First-principles data

[DFT (PBEsol)] rocksalt CaSe in Fm-3m, cubic, +2.4% biaxial strain in the (001) plane, other dimensions held: elastic strain energy = 10.62 meV per atom, mean biaxial stress (tension positive) = 2.842 GPa
[DFT (PBEsol)] layered LiCoO2, -3% biaxial strain in the (10-10) plane: elastic strain energy = 15.60 meV per atom
[DFT (PBE)] aluminum antimonide (AlSb), -1.5% uniaxial strain along [110]: elastic strain energy = 1.674 meV per atom, tension-positive uniaxial stress = -1.173 GPa
[PET-MAD-S 1.6 (machine-learned potential)] Ti2AlN in P63/mmc, -3% biaxial strain in the (0001) plane: elastic strain energy = 20.17 meV per atom, mean biaxial stress (tension positive) = -8.895 GPa
[PET-MAD-S 1.6 (machine-learned potential)] rocksalt BaTe in Fm-3m, cubic, +1.5% uniaxial strain along [001], other dimensions held: elastic strain energy = 2.072 meV per atom, tension-positive uniaxial stress = 0.974 GPa
[PET-OMat-S (machine-learned potential)] rocksalt KF, +1% biaxial strain in the (001) plane: elastic strain energy = 0.812 meV per atom, mean biaxial stress (tension positive) = 0.632 GPa
[DFT-LDA] indium gallium nitride (InGaN2) in P3m1, trigonal, -2% biaxial strain in the (0001) plane: elastic strain energy = 10.38 meV per atom, mean biaxial stress (tension positive) = -6.471 GPa
[Tersoff (force field)] wurtzite SiGe, +1.2% biaxial strain in the (0001) plane: elastic strain energy = 3.766 meV per atom, mean biaxial stress (tension positive) = 2.321 GPa
[r2SCAN meta-GGA] TiSiC2 in R3m, rhombohedral, +2% biaxial strain in the (0001) plane: elastic strain energy = 11.38 meV per atom, mean biaxial stress (tension positive) = 7.675 GPa
[r2SCAN meta-GGA] ceria (CeO2) in Fm-3m, +2% biaxial strain in the (001) plane, other dimensions held: elastic strain energy = 13.58 meV per atom, mean biaxial stress (tension positive) = 8.595 GPa
[PBE+D3(BJ)] BN in F-43m, -3% uniaxial strain along [110]: elastic strain energy = 16.18 meV per atom, tension-positive uniaxial stress = -29.84 GPa
[SCC-DFTB (tight binding)] lonsdaleite Si, +1% biaxial strain in the (0001) plane: elastic strain energy = 2.821 meV per atom, mean biaxial stress (tension positive) = 2.189 GPa